Stillinger-Weber (force field) predicts that Hg₆Te₅Se [No. 6] has an energy of mixing ΔE_mix (reference states: HgSe and HgTe, both in space group R3m) of 5.748 meV/atom.